Task: estimate the PBEsol result for Sr2SnS4 (Ama2) (+1.2% biaxial strain in the (010) plane).
Answer: d_max from S to its first coordination shell 2.431 Å and out-of-plane strain ε_⊥ for the (010) orientation -0.955 %